Simulation summary

| formula | system | functional | remark | result |
|---|---|---|---|---|
| polar Pca2₁ phase of ZrO2 with 12.5 cat.% Ti | (001) film at -2% biaxial strain, one quasi-random Zr28Ti4O64 cell, uniform polarization reversal through the tetragonal structure | HSE06 on r²SCAN+rVV10 geometries | not checked against measurements | polarisation switching barrier 46.9 meV per formula unit |
| polar orthorhombic (Pca21) Hf0.5Zr0.5O2 with Ba on 3.12% of the cation sites and compensating vacancies on 1.56% of the O sites | (111) film at 0% biaxial strain, one quasi-random Zr16Hf15BaO63 cell, uniform polarization reversal with oxygen crossing the cation planes, through Pbcm | r²SCAN+rVV10 | not checked against measurements | polarisation switching barrier 143.5 meV per formula unit; energy difference between the reversed and initial states at fixed dopant positions 0.7 meV per formula unit; switched charge density along c divided by two (Ps) 63.9 μC/cm2; spontaneous polarisation normal to the film surface, Ps,⊥ 37.2 μC/cm2 |
| wurtzite ZnO with indium substituted on 8.33% of cation sites and a compensating cation-vacancy concentration of 4.17% of cation sites | stress-free, one quasi-random Zn42In4O48 cell, lowest unconstrained path found for polarization reversal in 48 formula units | HSE06 on r²SCAN+rVV10 geometries | not checked against measurements | polarisation switching barrier 36.1 meV per formula unit |
| Zn-Zr co-doped wurtzite AlN with 16.7% Zn and 16.7% Zr on the cation sites | (0001) film at -2% biaxial strain, one quasi-random Al32Zn8Zr8N48 cell, lowest unconstrained path found for polarization reversal in 48 formula units | DFT (LDA) | not checked against measurements | polarisation switching barrier 71.7 meV per formula unit |
| wurtzite GaN with Li on 8.33% of the cation sites and Ti on 16.7% of the cation sites | stress-free, one quasi-random Ga36Ti8Li4N48 cell, uniform polarization reversal through the layered hexagonal structure | DFT (PBEsol) | not checked against measurements | polarisation switching barrier 264.5 meV per formula unit; energy difference between the reversed and initial states at fixed dopant positions -2.4 meV per formula unit; switched charge density along c divided by two (Ps) 131.0 μC/cm2 |
| polar Pca2₁ ZrO2 containing Nd on 6.25% of cation sites together with compensating O-site vacancies on 1.56% of O sites | (111) film at 0% biaxial strain, one quasi-random Zr30Nd2O63 cell, lowest unconstrained path found for polarization reversal in 32 formula units | HSE06 on r²SCAN+rVV10 geometries | not checked against measurements | polarisation switching barrier 24.6 meV per formula unit |
| polar Pca2₁ ZrO2 containing Lu on 6.25% of cation sites together with compensating O-site vacancies on 1.56% of O sites | (001) film at -2% biaxial strain, one quasi-random Zr30Lu2O63 cell, uniform polarization reversal with oxygen crossing the cation planes, through Pbcm | HSE06 on r²SCAN+rVV10 geometries | not checked against measurements | polarisation switching barrier 149.6 meV per formula unit |
| polar orthorhombic (Pca21) HfO2 with Ba on 3.12% of the cation sites and Ta on 6.25% of the cation sites | stress-free, one quasi-random Hf29Ta2BaO64 cell, uniform polarization reversal with oxygen crossing the cation planes, through Pbcm | r²SCAN+rVV10 | not checked against measurements | polarisation switching barrier 147.9 meV per formula unit; energy difference between the reversed and initial states at fixed dopant positions -0.3 meV per formula unit; switched charge density along c divided by two (Ps) 67.4 μC/cm2 |
| polar Pca2₁ HfO2 containing Gd on 12.5% of cation sites together with compensating O-site vacancies on 3.12% of O sites | (111) film at +2% biaxial strain, one quasi-random Hf28Gd4O62 cell, lowest unconstrained path found for polarization reversal in 32 formula units | DFT (r2SCAN) | not checked against measurements | polarisation switching barrier 35.4 meV per formula unit |
| polar Pca2₁ Hf0.5Zr0.5O2 containing Y on 12.5% of cation sites together with compensating O-site vacancies on 3.12% of O sites | (111) film at 0% biaxial strain, one quasi-random Hf14Zr14Y4O62 cell, lowest unconstrained path found for polarization reversal in 32 formula units | HSE06 on r²SCAN+rVV10 geometries | not checked against measurements | polarisation switching barrier 71.5 meV per formula unit |
| polar Pca2₁ ZrO2 containing Ga on 6.25% of cation sites together with compensating O-site vacancies on 1.56% of O sites | (001) film at -3% biaxial strain, one quasi-random Zr30Ga2O63 cell, lowest unconstrained path found for polarization reversal in 32 formula units | HSE06 on r²SCAN+rVV10 geometries | not checked against measurements; the path passes a structure below both polar states | polarisation switching barrier 32.7 meV per formula unit |
| Ca-Ge co-doped wurtzite AlN with 4.17% Ca and 4.17% Ge on the cation sites | stress-free, one quasi-random Al44Ca2Ge2N48 cell, lowest unconstrained path found for polarization reversal in 48 formula units | DFT (PBEsol) | not checked against measurements | polarisation switching barrier 85.2 meV per formula unit |
| O-deficient orthorhombic Pca2_1 ZrO2 with uncompensated vacancies on 3.12% of the O sites | (111) film at 0% biaxial strain, Zr32O62 cell, uniform polarization reversal through the tetragonal structure | HSE06 on r²SCAN+rVV10 geometries | not checked against measurements | polarisation switching barrier 41.8 meV per formula unit |
| polar Pca2₁ ZrO2 containing Ba on 6.25% of cation sites together with compensating O-site vacancies on 3.12% of O sites | (111) film at +2% biaxial strain, one quasi-random Zr30Ba2O62 cell, lowest unconstrained path found for polarization reversal in 32 formula units | DFT (PBEsol) | not checked against measurements; the polar phase is strongly distorted | polarisation switching barrier 42.8 meV per formula unit |
| polar orthorhombic (Pca21) HfO2 with Ce on 12.5% of the cation sites | (001) film at 0% biaxial strain, one quasi-random Hf28Ce4O64 cell, uniform polarization reversal with the polar and spacer layers swapping roles | DFT (r2SCAN) | not checked against measurements | polarisation switching barrier 62.9 meV per formula unit; energy difference between the reversed and initial states at fixed dopant positions 6.3 meV per formula unit; switched charge density along c divided by two (Ps) 46.6 μC/cm2 |
| polar orthorhombic (Pca21) HfO2 with Sn on 6.25% of the cation sites | (001) film at -2% biaxial strain, one quasi-random Hf30Sn2O64 cell, lowest unconstrained path found for polarization reversal in 32 formula units | DFT (r2SCAN) | not checked against measurements; the path passes a structure below both polar states | polarisation switching barrier 33.5 meV per formula unit |